DFT results

Compound & Symmetry & Case & Theory & Theoretical energy band gap [eV] & observed \\
\hline
TlZn2I5 & C2 & - & HISS+SOC & 3.76 & - \\
chalcopyrite AlCuS2 & - & +4.5% shear deformation between [100] and [001] & sX-LDA & 3.17 & unstrained AlCuS2 (I-42d): band gap = 3.58 eV (single crystal, A exciton series limit, low temperature, exciton reflectivity) \\